compound, case, theory, remark, "ionisation energy (from the bulk band edge, mean of both faces) [eV]"
"antipolar o-ZrO2 (100) film (Pbca, freestanding, 6 cation layers thick)", "hkl in the 10.1 × 5.3 × 5.1 Å cell setting, 1 H2O/27 Å² adsorbed on each face", HSE06 on r2SCAN+rVV10 geometries, this method missed its lab check; sensitive to the arrangement of H; the k-mesh can miss a band edge, 7.82